Computed values

BaCaBi₂O₄I₂ [Amm2] (biaxial ε_∥ = +2%, (001) plane) was studied in DFT (PBEsol), where its lowest optical phonon at the zone centre (negative if imaginary) equals 40.43 cm⁻¹, its mean electronic relative permittivity equals 5.177 and its long-wavelength refractive index (mean over directions) equals 2.275.